Computed values

Within r2SCAN molecular dynamics, the recoil ejection of Mo from the surface of initially clean Mo(110) with 1.2 H atoms added per nm² (kick along the outward normal to the Mo atom, which has 10 Mo-Mo and 1 Mo-H bonds to the surface and lies 1.11 Å below the highest atom, 0.84 nm² cell at 0 K, one trajectory after a recoil of 7.981 eV) is found to have a kinetic energy of the Mo along the normal (at 137.19 fs) of 1.02 eV, a kinetic energy of the Mo along the normal (at 174.59 fs) of 0.69 eV and a kinetic energy of the Mo along the normal (at 220.79 fs) of 0.52 eV.